RPBE//rev-vdW-DF2 gives CH3 adsorbed on Si-terminated PtSi(011) (axes b < a < c) precovered with 3.8 CH2CHCH2 per nm² (slab cell with a surface area of 1.58 nm²) (remark: the same calculation in rev-vdW-DF2 missed its lab check on clean surfaces) an adsorption energy E_ads (negative = bound) of -2.25 eV and a change in adsorbate binding energy from the clean surface (positive = weakened, negative = strengthened) of 0.40 eV.